Computed values

VNb₄C₂N₃ [#8], -3% equibiaxial strain in (001) by PET-OMat-S (machine-learned potential) => ΔE vs. the undeformed cell 33.54 meV/atom, average in-plane stress (tensile positive) -17.00 GPa